Simulation summary

Compound & System & Functional & Remark & Result \\
\hline
bare W(110) & ordered monolayer of the phosphonic acid C6H7O3P (R-PO(OH)2 → RPO3* + H2, R = phenyl), 4.72 molecules per nm², 2 per cell & optB88-vdW on rev-vdW-DF2 geometries & this kind of calculation missed its lab check; such changes were mostly too negative; noisy by about 0.05 eV & work function shift relative to the uncoated surface -1.73 eV \\
bare α-Al2O3(0001) & ordered monolayer of C6H6O (R-OH → RO* + H*, R = phenyl, H* on a surface anion), 2.56 molecules per nm², 1 per cell & BEEF-vdW on rev-vdW-DF2 geometries & this kind of calculation missed its lab check; such changes were mostly too negative & ΔΦ (vacuum level shift, no band bending) -0.37 eV \\